- BaSrTiSnO$_6$ (I$\bar{4}$, #82): DFT (PBE) (remark: doubtful: it includes the strain energy of another functional's geometry) mixing energy relative to Sr$_2$TiSnO$_6$ and Ba$_2$TiSnO$_6$ in the I4/m structure 9.512 meV per atom